Calculated properties

zinc-blende SiGe (F-43m), vacancy of Ge next to a vacancy of Si, an ordered alloy, charge -2, spin 1, about Cs symmetry, nucleus: Ge with 3 Si at 2.41 to 2.42 Å, with the most spin, mean of 2 alike by DD-PBE0 on HSE06 geometries (remark: the isotropic part lacks core polarization) -> ⁷³Ge isotropic HF parameter a -84.8 MHz, ⁷³Ge dipolar hyperfine constant T (A∥ = a_iso + 2T) -5.73 MHz